Simulation summary

r2SCAN+rVV10 run on B-doped wurtzite GaN with B on 25% of cation sites, σ = 0, monodomain, single SQS configuration, Ga36B12N48 (remark: not checked against measurements) finished: piezoelectric tensor component e33 = -0.01 C/m2, piezoelectric tensor component e31 = -0.38 C/m2, piezoelectric tensor component e15 = -0.18 C/m2, effective piezoelectric stress coefficient e31,f of a clamped film = -0.37 C/m2